Calculations on Cu2CrS4 (I-42m) (at 2 GPa) with HISS yield a calculated minimum direct band gap of 1.628 eV. Calculations on Ba4SbTe2Cl (I4/mmm) with PET-MAD-S 1.6 (machine-learned potential) yield a Voigt–Reuss–Hill shear modulus of 17.57 GPa, an E_Hill of 43.48 GPa, a C11 of 73.02 GPa, a C12 of 8.67 GPa, a C13 of 8.43 GPa and a C33 of 53.73 GPa.